DFT results

Formula & Case & Functional & Remark & Shortest adsorbate-to-substrate Al–Rh bond distance [Å] & Shortest adsorbate-to-substrate H–Rh bond distance [Å] & Al–N bond length in the adsorbate [Å] & C–N bond length in the adsorbate [Å] & Al–H bond length in the adsorbate [Å] \\
\hline
AlH3(N(CH3)3) adsorbed on Rh(111) precovered with 9.9 F per nm² & cell cross-section 1.01 nm^2 & rev-vdW-DF2 & an adsorbed state may be short-lived; it may split as it lands & 2.42 & 1.64 & 1.94 & 1.50 & 1.84 \\